Calculated properties

KRbCs2F4 [P2/m, monoclinic] by HSE12s → calculated lowest direct band-gap energy E_dir 7.942 eV, Hill shear modulus 12.98 GPa, polycrystalline Young's modulus (Hill) 33.47 GPa, Poisson's ratio νH in the Hill approximation 0.289, vL (polycrystal) 3.293 km s⁻¹, transverse elastic wave velocity in the polycrystal 1.793 km s⁻¹
ReHfSi [P-62m, hexagonal], on the lattice of TaReSi by r²SCAN → phonon-limited basal-plane resistivity at 300 K 65.42 uOhm cm, phonon-limited electrical resistivity ρc at 300 K 19.88 uOhm cm, electron-phonon coupling constant λ 0.194, electron mean free path (EMFP) at 300 K 9.915 nm
PbCd4Te5 [R3m, rhombohedral] by LDA → calculated lowest direct band-gap energy E_dir 0.683 eV
ZrHfS2Se2 [Cm, monoclinic] by HSE06+D3 → softest optical mode frequency at q = 0 (negative if unstable) 61.42 1/cm
Al2In2PSb2As [C2, monoclinic] by PBEsol (remark: doubtful) → total (electronic + ionic) dielectric constant 15.1
Zr3PtS4Se4 [P3m1] by rVV10 → ΔHf -1.16 eV per atom
Ti3HfN4 [Pmm2, orthorhombic] by r²SCAN → electron-phonon resistivity at 300 K 26.3 uOhm cm
NaLaOTe [P4/nmm, tetragonal], on the lattice of LaNaOSe by r²SCAN → softest optical mode frequency at q = 0 (negative if unstable) 80.33 1/cm, relative permittivity εr (electronic contribution, averaged over directions) 5.685, long-wavelength index of refraction (isotropic average) 2.384, extraordinary minus ordinary refractive index -0.122
PbTi3B [Pm-3m, cubic] by PBEsol → ΔHf -0.39 eV per atom
Mo5Al [Cmmm] by PET-OMat-S (machine-learned potential) → mean atomic volume 15.6 Å3/atom
Ca3SrGe2O8 [Pm, monoclinic] by r²SCAN → ΔHf -2.62 eV per atom
SnGe4SSe4 [R3m, rhombohedral], -1% uniaxial strain along [0001] by r²SCAN (remark: without LO-TO splitting) → maximum zone-center phonon frequency (no LO-TO splitting) 255 1/cm
zircon-type lutetium orthovanadate [I4_1/amd, tetragonal], +2.4% biaxial strain in the (001) plane, other dimensions held by r²SCAN → energy difference ΔE with respect to the unstrained lattice 13.78 meV/atom, mean in-plane normal stress in the tension-positive convention 6.685 GPa
Ag2HgGeTe4 [I-42m] by PET-OMAD-S (machine-learned potential) → ΔHf -0.04 eV per atom
zinc telluride (ZnTe) [P6_3mc, hexagonal], at 4 GPa by evGW0@r2SCAN → calculated lowest direct band-gap energy E_dir 2.954 eV [experimental value: ZnTe (F-43m) at ambient pressure: band gap 2.26 eV (bulk)]
Al2CuSi [P6_3/mmc, hexagonal] by PBEsol → average DOS within approximately ±0.2 eV of the Fermi level 0.405 states/eV per atom